Q: What does r²SCAN+rVV10 with HSE06 band edges give for AlWO4(20-1) deposited on AgAlSe2(101)?
A: The barrier height for holes going from AlWO4 to AgAlSe2 is -1.89 eV and the barrier height for electrons going from AgAlSe2 to AlWO4 is -1.87 eV.

Task: estimate the r²SCAN+rVV10 with HSE06 band edges result for P-4m2 Ga2AsP(112) [zincblende (110)] on P-4m2 InGaSb2(100) [zincblende (110)].
Answer: barrier height for holes going from Ga2AsP to InGaSb2 -0.59 eV and barrier height for electrons going from InGaSb2 to Ga2AsP 1.06 eV

Task: estimate the r²SCAN+rVV10 with HSE06 band edges result for Cu2CdGeTe4(001) deposited on PbZrO3(001).
Answer: barrier height for holes going from Cu2CdGeTe4 to PbZrO3 1.38 eV and barrier height for electrons going from PbZrO3 to Cu2CdGeTe4 -1.63 eV

Task: estimate the r²SCAN+rVV10 with HSE06 band edges result for BaSrTi2O6(110) [perovskite (100)] deposited on Cu3TaS4(100).
Answer: barrier height for holes going from BaSrTi2O6 to Cu3TaS4 0.22 eV and barrier height for electrons going from Cu3TaS4 to BaSrTi2O6 0.68 eV